{"formula": "antimony trisulfide", "case": "isolated sheet", "xc": "r2SCAN", "ionization energy [eV]": 5.50}